NbTaNa2O6 in R-3, no. 148 by DFT (PBEsol) (remark: doubtful) -> hole mass (harmonic mean over directions) 3.761 m_e
PbSi3C3Sn in P3m1, no. 156, under uniaxial strain of +3% in the [11-20] direction by rev-vdW-DF2 (remark: doubtful: the cells may differ in a second way, such as a distortion that only some of them made, so their differences needn't come from the stated change) -> lattice constant c 28.36 Å, density 5.866 g/cm³, mean transverse strain -0.804 %
WTaTe4 in P-6m2, no. 187 by rVV10 -> density 8.827 g/cm³, mean distance to the nearest neighbour 2.802 Å, lattice constant a 3.666 Å, lattice constant c 14.15 Å, mean distance from the Te site to its 3 nearest neighbours 2.802 Å
NiCo2Si6 in P-3m1, no. 164, biaxially strained by -0.5% in the (0001) plane by PET-OMAD-S (machine-learned potential) -> energy relative to the unstrained cell 0.654 meV/atom, mean in-plane stress, positive in tension -1.677 GPa
V2WCN2 in Amm2 by r2SCAN meta-GGA -> density of states within about 0.2 eV of the Fermi level 0.114 states/eV per atom
ordered GaSe0.5S0.5 in P6_3mc, no. 186, under uniaxial strain of +1% in the [1-100] direction by PBE+D3(BJ) -> volume 23.1 Å³/atom
TaSbO5 in Pmmm, no. 47 by PBEsol+U -> volume 14.1 Å³/atom
Sn2Cu3Ag3 in Pmm2, no. 25, biaxially strained by -0.5% in the (001) plane by MACE-MPA-0 (machine-learned potential) -> energy relative to the unstrained cell 0.225 meV/atom, mean in-plane stress, positive in tension -0.425 GPa